Formula & System & Theory & Remark & Result \\
\hline
Cu(100)-supported Ta6 cluster & lowest heaped or upright form & r2SCAN+rVV10 & - & shortest intracluster Ta–Ta distance 2.60 Å; d$_{min}$ to surface Cu 2.48 Å; total Bader charge of the cluster 2.06 e; cluster net spin magnetic moment from Hirshfeld analysis 0.0 Bohr magnetons; E$_{adh}$ (vs. isolated cluster at its as-adsorbed geometry, positive if bound) 15.76 eV \\
2-atom Ta cluster on TiN(111) capped by 1 ML O occupying the N sites of the following layer & lowest flat-lying form & r2SCAN+rVV10 & an idealized termination & shortest intracluster Ta–Ta distance 2.42 Å; d$_{min}$ to surface O 1.93 Å; total Bader charge of the cluster 1.83 e; cluster net spin magnetic moment from Hirshfeld analysis 0.7 Bohr magnetons; E$_{adh}$ (vs. isolated cluster at its as-adsorbed geometry, positive if bound) 6.33 eV \\
Ta_6/ML-WS$_{2}$ (ML = monolayer) & lowest heaped or upright form & r2SCAN+rVV10 & the program warned about an electronic state & shortest intracluster Ta–Ta distance 2.59 Å; d$_{min}$ to surface S 2.42 Å; total Bader charge of the cluster 2.25 e; cluster net spin magnetic moment from Hirshfeld analysis 1.5 Bohr magnetons; E$_{adh}$ (vs. isolated cluster at its as-adsorbed geometry, positive if bound) 6.55 eV \\